* CdMgO3Zn in P21/m, neutral F interstitial (F_{i}), periodic cell with 24 atoms: mBJ (remark: doubtful: the cell, or its vacuum, may be too small for this result) net spin moment of the cell 1 μB, largest spin moment on one atom 0.474 μB
* Al3AsGa2P4 in Cm, neutral Ga-on-P antisite (Ga_{P}) (site 3 of 4), periodic cell with 30 atoms: r2SCAN (remark: doubtful: the moment doesn't fit the electron count, so bands are partly filled on this k-mesh) net spin moment of the cell 1.745 μB, largest spin moment on one atom 0.256 μB
* CrFeO3 in R-3, Ni incorporated on the Cr sublattice (Ni_{Cr}), substituted fraction x = 1/8: PBEsol net spin moment of the cell 18 μB, largest spin moment on one atom 3.720 μB
* rutile germanium dioxide in P42/mnm, Bi incorporated on the Ge sublattice (Bi_{Ge}), substituted fraction x = 1/8: PBEsol (remark: doubtful) net spin moment of the cell 0.111 μB, largest spin moment on one atom 0.027 μB